Computed values

Compound, Space group, Case, Method, Strain along the plane normal under 1.4% shear [%], Strain along the plane normal under 3.5% shear [%], Strain along the plane normal under 7% shear [%], Strain along the plane normal under 10.5% shear [%], Strain along the plane normal under 14% shear [%], Strain along the plane normal under 17.5% shear [%]
Ge, Fd-3m, "ordered alloy with Se on 1 of 16 Ge sites, neutral Ge15Se cell of symmetry F-43m, in shear on (111) along [11-2], other stresses relaxed", DFT-r2SCAN, 0.0, 0.1, 0.6, 0.8, 1.1, 1.2